Calculated properties

MACE-MPA-0+D3(BJ) (machine-learned potential) gives Zn_Ga in ordered Ga₀.₅Al₀.₅Te (P6̄m2, hexagonal) (1 in 8) a substitution energy of 0.2 eV.
r2SCAN gives Pb substituting for Sb in BaLaPd2Sb2 (P-3m1) (1 in 8) (remark: doubtful) a substitution energy of 1.4 eV.